Simulation summary

HfZrO₄ (Pc), La_Zr–Ta_Hf, polar orthorhombic phase, Hf and Zr in alternate (001) planes, charge +1, spin 1/2, about C1 symmetry, nucleus: Zr with 7 O at 2.02 to 2.27 Å, 2.12 Å from the atom with the most spin | r2SCAN on HSE06 geometries (remark: a lower, rearranged state exists) | quadrupole coupling eQVzz/h of ⁹¹Zr: 40.2 MHz | net spin on the atom (in its Voronoi cell): -0.012 electrons
monoclinic ZrO₂ (P2₁/c), C_O–C_O, charge +1, spin 1/2, on the O site with 3 Zr at a mean 2.09 Å and the O site with 3 Zr at a mean 2.09 Å, about C1 symmetry, nucleus: Zr with 6 O at 2.06 to 2.22 Å and 1 C at 2.38 Å, 2.38 Å from the atom with the most spin | PBEsol on HSE06 geometries (remark: not checked against measurements) | quadrupole coupling eQVzz/h of ⁹¹Zr: -46.6 MHz
AlN, O_N–Zr_Al, charge -1, spin 1/2, about Cs symmetry, nucleus: Zr with 1 O at 2.11 Å and 4 N at 2.11 to 2.80 Å, part of the defect and with the most spin | PBEsol on HSE06 geometries (remark: not checked against measurements) | quadrupole coupling eQVzz/h of ⁹¹Zr: 25.8 MHz
zircon (ZrSiO₄), V_O, charge +1, spin 1/2, about Cs symmetry, nucleus: Zr with 7 O at 2.08 to 2.23 Å, 3.13 Å from the atom with the most spin | DD-PBE0 on HSE06 geometries (remark: this charge is never the stable one) | quadrupole coupling eQVzz/h of ⁹¹Zr: -40.8 MHz | net spin on the atom (in its Voronoi cell): 0.046 electrons